First-principles data

Calculations on ordered ScGe0.5Si0.5 (space group Amm2) with PBE yield a volume per atom of 18.7 A^3/atom.
With PBEsol, we obtain for ordered Ga0.5Al0.5Sb0.25As0.75 (space group Amm2) a volume per atom of 24.2 A^3/atom.